According to SevenNet-l3i5 (machine-learned potential), tetragonal scheelite BiVO4 (ε_[110] = +1.5%, uniaxial) has an energy relative to the unstrained structure of 1.164 meV/atom and a uniaxial tensile stress (negative in compression) of 1.885 GPa. According to Stillinger-Weber (force field), CdTe ((001) biaxial strain, ε = +0.75%) has an energy relative to the unstrained structure of 0.557 meV/atom and an average in-plane stress (tensile positive) of 0.343 GPa. At the MACE-MPA-0 (machine-learned potential) level, LiZr2NiIn (Cmmm, #65) ((001) biaxial strain, ε = +1%) shows an energy relative to the unstrained structure of 0.765 meV/atom and an average in-plane stress (tensile positive) of 0.682 GPa. At the PET-OMAD-S (machine-learned potential) level, GaSc5N6 (Amm2, #38) (-1.5% biaxial strain in (001), no Poisson relaxation) shows an energy relative to the unstrained structure of 6.985 meV/atom and an average in-plane stress (tensile positive) of -6.015 GPa. At the PBE+D3+SOC level, InGaPSb (Pmm2, #25) ((100) biaxial strain, ε = +2.4%) shows an energy relative to the unstrained structure of 11.35 meV/atom and an average in-plane stress (tensile positive) of 2.631 GPa. At the PET-MAD-S 1.6 (machine-learned potential) level, PtPdSi (F-43m, #216) (+3% biaxial strain in (001), no Poisson relaxation) shows an energy relative to the unstrained structure of 29.87 meV/atom and an average in-plane stress (tensile positive) of 9.722 GPa. According to PET-OMat-S (machine-learned potential), Zn2SiO4-II (+1.5% biaxial strain in (001), no Poisson relaxation) has an energy relative to the unstrained structure of 4.670 meV/atom and an average in-plane stress (tensile positive) of 4.115 GPa. At the SevenNet-l3i5 (machine-learned potential) level, baddeleyite-type HfO2 (ε_[100] = -3%, uniaxial) shows an energy relative to the unstrained structure of 6.865 meV/atom and a uniaxial tensile stress (negative in compression) of -6.001 GPa. According to MACE-MPA-0 (machine-learned potential), L11 NiCu (R-3m) (-2.4% biaxial strain in the (0001) plane) has an energy relative to the unstrained structure of 16.67 meV/atom and an average in-plane stress (tensile positive) of -10.46 GPa. At the PET-OMat-S (machine-learned potential) level, MnS (P63/mmc) (-3.6% uniaxial strain along [0001]) shows an energy relative to the unstrained structure of 7.059 meV/atom and a uniaxial tensile stress (negative in compression) of -5.080 GPa. At the PBE+D3(BJ) level, ReSSe (P-3m1, #164) ((0001) biaxial strain, ε = +2%) (remark: doubtful) shows an energy relative to the unstrained structure of 5.158 meV/atom. At the PET-MAD-S 1.6 (machine-learned potential) level, Pb2SnTiO6 (P4mm, #99) (ε_[110] = +1.2%, uniaxial) shows an energy relative to the unstrained structure of 1.051 meV/atom and a uniaxial tensile stress (negative in compression) of 2.130 GPa. According to SevenNet-l3i5 (machine-learned potential), HgZnSe2 (P3m1, #156) (ε_[0001] = +1%, uniaxial) has an energy relative to the unstrained structure of 0.589 meV/atom and a uniaxial tensile stress (negative in compression) of 0.697 GPa. At the SevenNet-l3i5 (machine-learned potential) level, SrZrCo4Ge4 (C2/m, #12) ((010) biaxial strain, ε = +2.25%) shows an energy relative to the unstrained structure of 7.994 meV/atom and an average in-plane stress (tensile positive) of 3.458 GPa. At the GGA-PBE level, CaMgPt6O8 (Pm-3) (+1% biaxial strain in the (110) plane) shows an energy relative to the unstrained structure of 1.206 meV/atom and an average in-plane stress (tensile positive) of 1.600 GPa. At the PET-OMat-S (machine-learned potential) level, SnSi3O8 (C2/m) (-3% biaxial strain in the (010) plane, other dimensions held) shows an energy relative to the unstrained structure of 28.37 meV/atom and an average in-plane stress (tensile positive) of -18.25 GPa. According to GGA-PBE, NbVO5 (Cm, #8) (strained +6.75% in shear between [010] and [100]) has an energy relative to the unstrained structure of 5.211 meV/atom and a shear stress τ of 1.866 GPa. According to GGA-PBEsol, D019 Ti3Ga (P63/mmc) (+0.75% biaxial strain in the (0001) plane) has an energy relative to the unstrained structure of 1.406 meV/atom and an average in-plane stress (tensile positive) of 1.858 GPa. According to GGA-PBE, stannite-type Cu2HgSiTe4 (ε_[110] = +0.75%, uniaxial) has an energy relative to the unstrained structure of 0.173 meV/atom. At the MACE-MPA-0 (machine-learned potential) level, sidorenkite (Na3MnCPO7) (uniaxial ε_[010] = +1.6%, ε⊥ = 0) shows an energy relative to the unstrained structure of 0.885 meV/atom and a uniaxial tensile stress (negative in compression) of 1.362 GPa. At the CHGNet 0.3.0 (machine-learned potential) level, K4ZnP2 (R-3m, #166) ((0001) biaxial strain, ε = +0.5%) shows an energy relative to the unstrained structure of 0.142 meV/atom and an average in-plane stress (tensile positive) of 0.131 GPa. At the PET-MAD-S 1.6 (machine-learned potential) level, GaAlSb2 (R3m, #160) ((0001) biaxial strain, ε = -1%) shows an energy relative to the unstrained structure of 1.925 meV/atom and an average in-plane stress (tensile positive) of -1.093 GPa. At the PBE+D3(BJ) level, W4SSe7 (P3m1, #156) (ε_[1-100] = +2.4%, uniaxial) shows an energy relative to the unstrained structure of 6.492 meV/atom and a uniaxial tensile stress (negative in compression) of 4.421 GPa. According to PET-OMAD-S (machine-learned potential), Cs4HgCdTe2 (R-3m, #166) ((0001) biaxial strain, ε = -1%) has an energy relative to the unstrained structure of 0.917 meV/atom and an average in-plane stress (tensile positive) of -0.353 GPa. At the SevenNet-0 (machine-learned potential) level, M'-YTaO4 (P2/c, #13) (strained +2.25% in shear between [010] and [100]) shows an energy relative to the unstrained structure of 1.163 meV/atom and a shear stress τ of 1.291 GPa. At the PET-OMAD-S (machine-learned potential) level, phenacite-type Ge3N4 ((0001) biaxial strain, ε = +1%) shows an energy relative to the unstrained structure of 3.065 meV/atom and an average in-plane stress (tensile positive) of 3.915 GPa. At the r²SCAN level, PbCdTe2 (R-3m) (+2.4% uniaxial strain along [0001]) shows an energy relative to the unstrained structure of 2.615 meV/atom and a uniaxial tensile stress (negative in compression) of 1.135 GPa. At the rev-vdW-DF2 level, WMoTe4 (P-6m2) (-1% biaxial strain in the (0001) plane) shows an energy relative to the unstrained structure of 2.470 meV/atom and an average in-plane stress (tensile positive) of -1.549 GPa. According to GGA-PBEsol, GeSi3C4 (P3m1, #156) ((0001) biaxial strain, ε = +0.75%) has an energy relative to the unstrained structure of 2.058 meV/atom and an average in-plane stress (tensile positive) of 4.141 GPa. At the GGA-PBE level, Zn2HfSnO6 (R3, #146) ((10-10) biaxial strain, ε = -1.6%) shows an energy relative to the unstrained structure of 4.817 meV/atom and an average in-plane stress (tensile positive) of -4.160 GPa. According to PBE+D3+SOC, trigonal Te ((0001) biaxial strain, ε = -2%) has an energy relative to the unstrained structure of 3.634 meV/atom and an average in-plane stress (tensile positive) of -0.885 GPa. At the GFN1-xTB (tight binding) level, SnSi6Ge7 (R3m, #160) (uniaxial ε_[0001] = +2%, ε⊥ = 0) shows an energy relative to the unstrained structure of 3.874 meV/atom and a uniaxial tensile stress (negative in compression) of 2.547 GPa.